Simulation summary

Compound	Symmetry	Case	Method	Remark	Highest phonon wavenumber at q = 0 (without LO–TO splitting) [cm-1]
HgZnSSe	R3m	-	Stillinger-Weber (force field)	without LO-TO splitting	409
MgSc₂C₂	P-6m2	-1% biaxial strain in the (0001) plane	MACE-MPA-0 (machine-learned potential)	without LO-TO splitting	598
B2 NiGa	Pm-3m	-	MACE-MPA-0 (machine-learned potential)	without LO-TO splitting	194
InGaN2	P-4m2	+3% uniaxial strain along [001]	GFN1-xTB (tight binding)	without LO-TO splitting	436